Calculated properties

r2SCAN on HSE06 geometries run on hexagonal germanium dioxide, pair made of an Al substitutional on Ge and a P substitutional on Ge, charge +1, spin 1/2, about C1 symmetry, nucleus: Ge with 4 O at 1.72 to 1.75 Å, 3.48 Å from the atom with the most spin (remark: HSE06, which gave the structure, may spread the hole too far) finished: e²qQ/h of ⁷³Ge = 10.4 MHz, integrated spin magnetization in the atom's Voronoi volume = -0.002 electrons
PBEsol on HSE06 geometries run on monoclinic zirconia in P21/c, monoclinic, pair made of a Ge substitutional on Zr and an Y substitutional on Zr, charge 0, spin 1/2, about C1 symmetry, nucleus: Ge with 6 O at 1.86 to 2.02 Å, part of the defect, 2.87 Å from the atom with the most spin (remark: a lower, rearranged state exists) finished: e²qQ/h of ⁷³Ge = -4.23 MHz, integrated spin magnetization in the atom's Voronoi volume = -0.004 electrons